Computed values

PBEsol ΔSCF on r2SCAN+rVV10 geometries run on clean Cu(111) surface, C atom (in CO; bonded to O, and to 3 Cu of the surface) of reacted Fe(CO)5 (split into C4FeO4 (on Cu) and CO (on Cu)), adsorbed at a surface density of 1.14 × 10¹⁴ per cm² (remark: not checked against measurements; other products may be lower) finished: core-level C 1s binding-energy shift (relative to C bonded to O and Fe in gaseous Fe(CO)5, a mean over 5 such atoms, after adding the adsorbate-free surface's work function) = -3.25 eV
r²SCAN run on SiO2 (P3121), α-quartz structure, in compression along [0001], other stresses relaxed finished: ρv² of the softest acoustic phonon as q → 0 (compressive strain ε = 12%) = 1.1 GPa
r²SCAN run on carborundum (P6₃mc, hexagonal), Ni interstitial at the C-core 90° basal Shockley partial dislocation, 4H polytype, Burgers vector 1/3⟨1-100⟩, line along ⟨11-20⟩, glide plane (0001), core structure: glide set, with the single-period reconstruction, one defect per 12.3 Å of line finished: Ni nearest-neighbour distance at the dislocation core (q = 0) = 1.94 Å, Löwdin Q(Ni), core site, charge state 0 = 0.66 e, lowest-energy site to core center distance (q = 0) = 0.4 Å, percentage excess in Voronoi volume, in the pristine core, at its preferred site in charge state 0 = -2.0 %
PBE0-D3(BJ) on r2SCAN+rVV10 geometries run on amorphous phase of Y₂O₃, one triplet O2 molecule, lowest-energy interstitial site of one cell, centre 1.37 Å from the nearest pristine host atom, shortest nonbonded contact O···O 2.54 Å (remark: not checked against measurements; a learned potential made the glass; bonds of the glass change; the search can miss sites where the gas takes an electron or reacts; counted from a lower form of the glass; the gas is partly an ion, which semilocal DFT favours; some of the gas's spin passes to the glass) finished: solution energy E_sol (gas-phase reference, negative = bound) = 0.83 eV
HSE06 (relaxed in HSE06) run on an O vacancy in amorphous In-Zn oxide (In:Zn = 5:1), Fermi level at the conduction band minimum, against ½O2 (remark: a learned potential made the glass; not checked against measurements) finished: standard deviation of the defect formation energy across sites (q = +2) = 0.59 eV
r2SCAN on HSE06 geometries run on zircon-type ZrSiO₄, La atom occupying a Zr lattice site complexed with a La atom occupying a Zr lattice site, charge -1, spin 1/2, about Cs symmetry, nucleus: O with 1 Si at 1.61 Å, 1 Zr at 2.09 Å and 1 La at 2.49 Å, 4.53 Å from the atom with the most spin finished: eQV_zz/h at the ¹⁷O nucleus = -2.85 MHz, Voronoi atomic spin population ρ = 0.069 electrons
PBE0-D3(BJ)/SMD//B3LYP-D4 run on aqueous oxidation of the Ge-Si bond of Ge(OH)-Si at a corner of a ten-atom cage cut from silicon and capped with H, as on a (111) face, with Si elsewhere (a cluster model of SiGe) by peracetic acid, with 3 extra water molecules treated explicitly, 1 mol L⁻¹ etchant, oxidation via a multistep mechanism (remark: this method missed its lab check; the change with temperature is unreliable; ωB97M-V's barriers for Ge and SiGe are far above those from measured etch rates) finished: log10 of the per-bond transition state theory rate in s⁻¹ at 80 °C in 1 M etchant = 0.1
r²SCAN run on low-density a-SiO₂ with one extra La atom, in the 0 charge state, mean over the most stable site of each cell (remark: the glass is a bond-switching model) finished: q_Bader(La) = 2.12 e, spin moment of the whole cell (N↑ − N↓) = 1 Bohr magnetons
DFT-LDA run on antipolar orthorhombic (Pbca) HfO2 with Er on 6.25% of the cation sites and compensating vacancies on 1.56% of the O sites, clamped to the polar phase's (001) plane at -2% biaxial strain, in its own lowest orientation, one quasi-random Hf30Er2O63 cell (remark: not checked against measurements) finished: shortest pseudocubic lattice parameter = 4.891 Å, second-longest pseudocubic lattice parameter = 5.089 Å, maximum pseudocubic lattice parameter = 5.202 Å
binary-encounter-Bethe (BEB) theory on Hartree-Fock orbitals with an ωB97M-V threshold run on gaseous MoCl5(SMe), name: pentachloro(methanethiolato)molybdenum (remark: not checked against measurements; its ionization threshold is unsure; spin-contaminated) finished: total electron-impact ionization cross section at 10 eV = 0.0594 Å², total electron-impact ionization cross section at 12 eV = 0.306 Å², total electron-impact ionization cross section at 15 eV = 2.69 Å², total electron-impact ionization cross section at 20 eV = 8.60 Å², total electron-impact ionization cross section at 30 eV = 16.7 Å², total electron-impact ionization cross section at 50 eV = 23.4 Å²
HSE06 on r2SCAN geometries run on restructured bare β-Ga₂O₃(010) surface, recoil ejection of O from the surface, O on top of the slab, bound to the surface by 2 O-Ga bonds, kicked 25° off the outward normal along a random unobstructed azimuth, 1.37 nm² lateral cell, 0 K (remark: not checked against measurements) finished: unrelaxed removal energy of neutral O (all atoms fixed) = 6.22 eV
r²SCAN run on zinc monosulfide (P6₃mc, hexagonal), decohesion between adjacent (101̄0) planes, wurtzite-type, cleavage plane between layers spaced 2.20 Å apart, exposing zinc and sulfur on each face finished: traction at a rigid opening displacement of 0.15 Å = 8.07 GPa, traction at a rigid opening displacement of 0.3 Å = 12.0 GPa, traction at a rigid opening displacement of 0.45 Å = 12.9 GPa, traction at a rigid opening displacement of 0.6 Å = 12.5 GPa, traction at a rigid opening displacement of 0.8 Å = 11.2 GPa, traction at a rigid opening displacement of 1.05 Å = 8.69 GPa
LAK on r2SCAN geometries run on a-InGaO (In:Ga = 2:1), In atom (bonded to 7 O; 3.17 Å from the defect) at interstitial H (charge -1; as H on metal; nearest metals Ga at 1.6 Å, In at 2.1 Å, In at 2.6 Å, In at 3.2 Å and In at 3.5 Å) (remark: such values missed their lab check, which had only other elements; a learned potential made the glass; usually not the lowest form at this charge) finished: ¹¹⁵In NQCC (C_Q) = -372 MHz
a collision-limit estimate on CCSD(T)//PBE0-D3(BJ) run on gas-phase reaction SnMe3(OAc) → SnMe3 + OAc (remark: not checked against measurements; the program warned about an electronic state) finished: log10 k_∞ (s⁻¹), upper bound, 200 °C = -26.2, log10 k_∞ (s⁻¹), upper bound, 300 °C = -18.3, log10 k_∞ (s⁻¹), upper bound, 400 °C = -12.7
r2SCAN on HSE06 geometries run on beta-trisilicon tetranitride, antisite Si on the N sublattice complexed with a Ti atom occupying a Si lattice site, charge 0, spin 1/2, on the N site with 3 Si at a mean 1.73 Å, about Cs symmetry, nucleus: Si with 3 N at 1.78 to 1.79 Å, 2.5 Å from the atom with the most spin finished: Voronoi atomic spin population ρ = -0.026 electrons
r²SCAN run on Li-Ta co-doped h-BN-like GaN (12.5% Li, 12.5% Ta of cation sites), constrained to be planar, zero external stress, random alloy modelled by one Ga₃₆Li₆Ta₆N₄₈ SQS (remark: not checked against measurements) finished: energy above the wurtzite phase = 204.3 meV per formula unit
harmonic transition-state theory on optB88-vdW//rev-vdW-DF2 run on decomposition of surface-bound HCOOH to surface-bound CHOH and O on Ir(211) with 1.8 coadsorbed CH₂CHCH₂ per nm², simulation cell of 1.09 nm² in the surface plane (remark: the same calculation in rev-vdW-DF2 missed its lab check on clean surfaces' barriers; any barrier to entering the layer is left out) finished: log₁₀ of the reaction probability per gas-surface collision at 300 °C, without blocking by the layer = -1.2
r2SCAN ΔSCF on r2SCAN+rVV10 geometries run on pristine p(2×2)-reconstructed Ge(100) with buckled dimers, surface Ge atom (bonded to 3 Ge, and to S of the adsorbate; 0.7 Å below the adsorbate-free surface's top heavy atom) beside reacted SF4 (split into F2S (on Ge) and 2 × F (on Ge)), adsorbed at a surface density of 0.78 × 10¹⁴ per cm² (remark: its lab check passed, but had no case like this; a 3p hole stands in for the 3d one; other products may be lower) finished: Ge 3d5/2 core ionization energy (relative to the vacuum level of the surface with no adsorbate, calibrated using one experimental peak) = 34.44 eV, binding energy offset of the germanium 3d5/2 photoemission peak from the substrate's own peak = 0.64 eV, initial-state part of BE(Ge 3d5/2) − BE(substrate Ge 3d5/2) = 0.57 eV, final-state contribution to the Ge 3d5/2 core-level shift relative to the substrate peak = 0.07 eV
rev-vdW-DF2//r2SCAN+rVV10 run on OH-covered wurtzite ZnO(0001) with 5.6 bridging OH groups per nm², reaction O-H* + ZnMe2 → O-ZnMe* + CH4 (first ligand exchange), 1.08 nm² slab cell (remark: r2SCAN+rVV10 missed its lab check on barriers; a higher saddle may lie on the way; the polar slab has an unscreened field; the saddle covers only a later part of the step; the saddle covers only part of the step) finished: backward barrier from the adsorbed products = 0.93 eV
RPBE on rescaled r2SCAN geometries run on tantalum monophosphide (I4₁md, tetragonal), free-standing (001) slab, 0.57 nm thick,, asymmetric slab of 4 atomic layers, ordered O adlayer (9 atoms/nm²) on the Ta-terminated top surface finished: electronic density of states D(E_F) per atom of the conducting material = 0.316 states/(eV atom)
r2SCAN on HSE06 geometries run on HfZrO4 (Pc), Mg on Hf's site next to W on Hf's site, polar orthorhombic phase, Hf and Zr in alternate (001) planes, charge +1, spin 1/2, about C1 symmetry, nucleus: O with 2 Zr at 2.04 to 2.12 Å and 1 Hf at 2.16 Å, 2.8 Å from the atom with the most spin (remark: in a test radical the isotropic part was over 25% off the all-electron value) finished: ¹⁷O isotropic hyperfine coupling constant = -6.35 MHz, anisotropic part b of the ¹⁷O hyperfine interaction (A∥ = a_iso + 2b) = -5.13 MHz
ωB97M-V/SMD//B3LYP-D4 run on second transition state in the aqueous oxidation of the Si-Si bond of SiH2F-SiH3 (a cluster model of silicon) by H2O2 with NH3, 3 further explicit waters, etchant at 1 mol/L, its parts already together, multistep oxidation; at this point: Si-O forms, Si-Si breaks, O-O breaks and H transfer finished: WBI of the Si–Si bond to the leaving group = 0.70, IAO net charge q(Si) of the central atom = 1.08 e, leaving-silicon IAO charge = 0.27 e
transition-state theory on rev-vdW-DF2//r2SCAN+rVV10 run on clean InAs(001) beta2(2x4), reaction AsH2C(CH3)3(g) → AsHC(CH3)3* + H* (dissociative adsorption; AsHC(CH3)3 goes to the In atom and H to the As atom) at a threefold atom at the trench's edge and the dimer atom that it bears (bare In and bare As), 2.96 nm² slab cell (remark: r2SCAN+rVV10 missed its lab check on barriers) finished: common logarithm of the rate constant in s⁻¹ for the adsorbed reactant to cross the barrier at 400 °C = 5.8, common logarithm of the rate constant in s⁻¹ for the adsorbed reactant to cross the barrier at 550 °C = 7.1, common logarithm of the rate constant in s⁻¹ for the adsorbed reactant to cross the barrier at 700 °C = 8.0
ωB97M-V//ωB97X-D3(BJ) run on gas-phase ligand exchange Ni(acac)2 + SiH(CH3)3 → NiH(acac) + Si(CH3)3(OC(CH3)(CHC(CH3)(O))), acac: acetylacetonate finished: Eckart-barrier tunneling enhancement factor at the highest saddle point at 100 °C = 1, Eckart-barrier tunneling enhancement factor at the highest saddle point at 200 °C = 1, Eckart-barrier tunneling enhancement factor at the highest saddle point at 300 °C = 1, Eckart-barrier tunneling enhancement factor at the highest saddle point at 400 °C = 1
PBEsol ΔSCF on r2SCAN+rVV10 geometries run on pristine monoclinic HfO₂(001), N atom (bonded to N and O) of intact adsorbed N2O, adsorbed at a surface density of 0.95 × 10¹⁴ per cm² (remark: its lab check passed, but had no case like this; the surface is metastable, as it has a lower form; less sure, as electrons probably drifted into a level that the hole pulls down) finished: N 1s core ionization energy (relative to the vacuum level of the surface with no adsorbate, calibrated using one experimental peak) = 407.00 eV
DD-r2SCAN run on zinc-blende cadmium(II) telluride (F4̄3m, cubic), Pd atom occupying a Cd lattice site, net magnetization 3 μB (q = +1), 2 μB (q = 0) finished: (+/0) defect level above the top of the valence band = 0.27 eV, donor ionization energy (+/0) = 1.52 eV
r2SCAN-D4/SMD//B3LYP-D4 with no outer waters and a literature proton hydration energy run on aqueous equilibrium [Sr(C2H6O7P2)(H2O)5] + 2 H2O ⇌ [Sr(C2H5O7P2)(H2O)7]⁻ + H⁺, ligand, in any protonation state: 1-hydroxyethane-1,1-diphosphonate (remark: the same calculation in ωB97M-V/SMD missed its lab check; the method's mean absolute error on like measurements is 4.0 log units) finished: −log K_a at 25 °C = 9.6
r²SCAN run on a-GaZnO (Ga:Zn = 5:1), O atom (bonded to 2 Ga and 1 Zn; 2.66 Å from the defect) at an O vacancy holding one H (charge +1; as H on metal; the missing O was bonded to 3 Ga; nearest metals Ga at 1.9 Å, Ga at 2.0 Å, Ga at 2.3 Å, Ga at 3.4 Å and Ga at 3.4 Å) (remark: not checked against measurements; a learned potential made the glass; without the cell's charged background, about 0.2 eV higher per unit of positive charge; with the core hole its sign may differ) finished: O 1s binding energy shift in the initial-state approximation, relative to the O mean in the pristine film = 0.13 eV, defect-induced initial-state shift in the O 1s binding energy of the same atom = -0.04 eV
HSE06 on r2SCAN geometries run on gallium mononitride (P6₃mc, hexagonal), Zn substituting for Ga at an a-type threading edge dislocation (TED), Burgers vector 1/3⟨11-20⟩, line along [0001], glide plane (1-100), core structure: 5/7 ring, one defect per 10.4 Å of line (remark: the same calculation in r2SCAN missed its lab check in Si) finished: dislocation binding energy for a Fermi level 1.6 eV above the valence band maximum, positive if attractive = 1.42 eV, dislocation binding energy for a Fermi level 2.8 eV above the valence band maximum, positive if attractive = 0.56 eV
RPBE on rescaled r2SCAN geometries run on diplatinum silicide (I4/mmm, tetragonal), free-standing (112) slab, 1.22 nm thick,, thickness of 6 atomic planes finished: density of states at the Fermi level = 0.284 states/(eV atom)
r2SCAN on HSE06 geometries run on bixbyite diindium trioxide, Ge atom occupying an In lattice site complexed with a Zn atom occupying an In lattice site, charge +1, spin 1/2, on the In site with 6 O at a mean 2.18 Å and the In site with 6 O at a mean 2.19 Å, about C1 symmetry, nucleus: In with 6 O at 2.16 to 2.26 Å, 2.26 Å from the atom with the most spin (remark: a lower, rearranged state exists; the isotropic part lacks core polarization) finished: isotropic hyperfine coupling constant a_iso for ¹¹⁵In = -88.5 MHz, ¹¹⁵In dipolar hyperfine coupling T (A∥ = A_iso + 2T) = -0.74 MHz
HSE06 on r2SCAN geometries run on amorphous phase of In-Ga-Zn-O with 1:3:6 cation stoichiometry, Ga atom (bonded to 4 O; 3.56 Å from the defect) at an O vacancy (charge +2; the missing O was bonded to 1 Ga and 3 Zn; nearest metals Ga at 2.0 Å, Zn at 2.1 Å, Zn at 2.7 Å, Zn at 2.8 Å and Ga at 3.4 Å) (remark: such values missed their lab check; a learned potential made the glass) finished: C_Q(⁷¹Ga) = 11.0 MHz